Calculated properties

At the r2SCAN level, an Ru atom inserted into amorphous Ni60Nb40 (geometry-optimized from the largest cavities, site average) (remark: a learned potential made the glass) shows a Q_B(Ru) at the TS of the lowest-E_a hop of -0.78 e, a Ru Bader volume in the transition state for the lowest-barrier migration hop of 17.4 Å^3, a Ru magnetic moment at the saddle point of the easiest hop of 0.0 Bohr magnetons and a distance between Ru and the closest neighboring atom at the saddle point of the lowest-barrier jump of 2.38 Å. At the r2SCAN level, Ru diffusing by the vacancy mechanism in divanadium nitride in #162 (substituting for V, as a complex with a vacant V site) shows a ruthenium Bader net charge in the minimum-energy state of -0.19 e, a magnetic moment of Ru in the lowest-energy state of 0.0 Bohr magnetons, a defect relaxation volume in the ground state of -1.6 Å^3 and a nearest ruthenium-nitrogen separation in the lowest-energy state of 2.03 Å. According to r²SCAN on r²SCAN+rVV10 geometries, a surface Ru atom (bonded to 9 Ru, and to F of the adsorbate; 1.2 Å below the adsorbate-free surface's top heavy atom; one of 3 alike) beside reacted CF (split into CO (with O from the slab, on Ru) and F (on Ru)) on Ru(0001)-p(2×2)-O (θ = 1/4, hcp sites) (at a coverage of 0.99/nm²) (remark: other products may be lower) has a Bader effective charge of ruthenium in the ground state of 0.14 e, a Bader atomic charge q(Ru) in the core-hole final state, hole charge counted of -0.15 e and a peak-to-peak variation of the initial-state ruthenium 3d5/2 shift among like atoms of 0.18 eV. According to r²SCAN on r²SCAN+rVV10 geometries, a surface Ru atom (bonded to 6 Al and 4 Ru, and to C of the adsorbate; 0.1 Å above the adsorbate-free surface's top heavy atom; one of 2 alike) beside intact adsorbed thiophene on clean RuAl(110) (at a coverage of 1.00/nm²) (remark: at best metastable, as a reacted form is lower) has a Bader effective charge of ruthenium in the ground state of -1.42 e, a Bader atomic charge q(Ru) in the core-hole final state, hole charge counted of -1.32 e and a peak-to-peak variation of the initial-state ruthenium 3d5/2 shift among like atoms of 0.06 eV. According to r²SCAN on r²SCAN+rVV10 geometries, a Ru atom (bonded to 4 O, and to N of the surface) of intact adsorbed RuO4 on clean TiN(100) (at a coverage of 0.86/nm²) (remark: partly dissociated, with a bond stretched by over 18%) has a Bader effective charge of ruthenium in the ground state of 1.18 e, a Bader atomic charge q(Ru) in the core-hole final state, hole charge counted of 0.84 e and a number of electrons gained by the adsorbate on core-hole formation from Bader analysis, which overestimates the charge transfer of 1.10. According to r2SCAN, Ru migration by the vacancy mechanism in NbC in Fm-3m (on C's site, paired with a vacancy of C) has a ruthenium Bader net charge in the minimum-energy state of -1.20 e, a magnetic moment of Ru in the lowest-energy state of 0.0 Bohr magnetons, a defect relaxation volume in the ground state of 12.0 Å^3 and a nearest ruthenium-niobium separation in the lowest-energy state of 2.42 Å. At the r²SCAN+rVV10 level, a single Ru atom on free-standing 1L 1H-MoS2 with one S vacancy in the upper face at ε = +2% (biaxial tension) (at the site where it settles coming from above) shows a QTAIM charge of Ru of 0.09 e, a Hirshfeld magnetic moment of Ru of 1.89 Bohr magnetons, a total spin magnetic moment of 2 Bohr magnetons and a shortest Ru-Mo distance of 2.62 Å. According to r2SCAN, an extra Ru atom in amorphous Si4O5N2 (charge -1, mean over cells' lowest sites) (remark: a learned potential made the glass) has a QTAIM charge of Ru of -0.34 e and a total spin magnetic moment of 1 Bohr magnetons. At the r²SCAN on r²SCAN+rVV10 geometries level, a Ru atom (bonded to 4 O, and to Rh of the surface) of intact adsorbed RuO4 on bare Rh(111) (coverage 1.01 per nm²) (remark: partly dissociated, with a bond stretched by over 18%; at best metastable, as a reacted form is lower) shows a Bader effective charge of ruthenium in the ground state of 1.46 e, a Bader atomic charge q(Ru) in the core-hole final state, hole charge counted of 1.03 e and a number of electrons gained by the adsorbate on core-hole formation from Bader analysis, which overestimates the charge transfer of 1.14. According to r2SCAN, a Ru atom occupying a Si lattice site in moly disilicide in #139 has a q_Bader(Ru) of -0.49 e, a local magnetic moment on Ru of 0.0 Bohr magnetons, a relaxation volume ΔV_rel of 5.1 Å^3, a minimum Ru-Mo distance of 2.46 Å and a minimum Ru-Si distance of 2.52 Å. At the r2SCAN level, a Ru atom occupying a N lattice site in tantalum heminitride in #162 (energetically preferred site among the inequivalent ones) shows a q_Bader(Ru) of -1.54 e, a local magnetic moment on Ru of 0.0 Bohr magnetons, a relaxation volume ΔV_rel of 16.0 Å^3 and a minimum Ru-Ta distance of 2.29 Å. According to r2SCAN, Ru interstitial migration in Ti2AlN (titanium aluminum nitride) in #194 has a q_Bader(Ru) at the transition state of -3.49 e, a Ru magnetic moment at the saddle point of 0.0 Bohr magnetons, a saddle-point relaxation volume of 13.9 Å^3, a closest Ru-Al contact in the saddle-point configuration of 2.24 Å and a closest Ru-Ti contact in the saddle-point configuration of 2.52 Å. At the r²SCAN+rVV10 level, single Ru atom on unsupported 1H-phase MoTe2 monolayer with one Mo atom removed (at its adsorption site) shows a QTAIM charge of Ru of -0.10 e, a Hirshfeld magnetic moment of Ru of 0.00 Bohr magnetons, a total spin magnetic moment of 0 Bohr magnetons and a shortest Ru-Te distance of 2.59 Å. According to r²SCAN+rVV10, one ruthenium atom on free-standing monolayer 1H-MoSe2 with a vacancy of one molybdenum and three of its selenium neighbours (cut from the upper face) (at the site where it settles coming from above) has a QTAIM charge of Ru of 0.15 e, a Hirshfeld magnetic moment of Ru of 0.94 Bohr magnetons, a total spin magnetic moment of 2 Bohr magnetons, a shortest Ru-Se distance of 2.43 Å and a shortest Ru-Mo distance of 2.65 Å. According to r2SCAN, an Ru atom inserted into amorphous ZrO2 (charge state +1, averaged over the lowest-energy site in each cell) (remark: a learned potential made the glass) has a QTAIM charge of Ru of 0.72 e and a total spin magnetic moment of 1 Bohr magnetons. At the r²SCAN on r²SCAN+rVV10 geometries level, a Ru atom (in a molecule with no bond to the surface; bonded to 10 C) of intact adsorbed Ru(EtCp)2 on non-crystalline InGaZnO4 carrying 6.9 OH per nm² of surface (at a coverage of 0.86/nm²) (remark: one small patch, and a learned potential made the glass; the surface is metastable, as it has a lower form) shows a Bader effective charge of ruthenium in the ground state of 0.56 e, a Bader atomic charge q(Ru) in the core-hole final state, hole charge counted of 0.35 e and a number of electrons gained by the adsorbate on core-hole formation from Bader analysis, which overestimates the charge transfer of 0.09. At the r2SCAN level, an Ru atom inserted into amorphous LaAlO3 (charge state 0, averaged over the lowest-energy site in each cell) (remark: a learned potential made the glass) shows a QTAIM charge of Ru of 0.21 e and a total spin magnetic moment of 0 Bohr magnetons. At the r2SCAN level, an Ru atom inserted into amorphous MoN (geometry-optimized from the largest cavities, site average) (remark: a learned potential made the glass) shows a net atomic charge of Ru at its resting site from Bader analysis of 0.34 e, a Bader volume of Ru at rest of 14.5 Å^3, a local magnetic moment of Ru in the relaxed position of 0.0 Bohr magnetons and an equilibrium distance between Ru and the closest atom of 2.03 Å. At the r2SCAN level, an Ru atom inserted into amorphous HfO2 (charge state +4, averaged over the lowest-energy site in each cell) (remark: a learned potential made the glass) shows a QTAIM charge of Ru of 1.81 e and a total spin magnetic moment of 2 Bohr magnetons. At the r2SCAN level, interstitial Ru in wurtzite GaN in P63mc (charge +2, atom: Ru with 6 N at 2.21 to 2.25 Å and 6 Ga at 2.30 to 2.73 Å, part of the defect) shows a ground-state partial charge on ruthenium from Bader analysis of 0.65 e.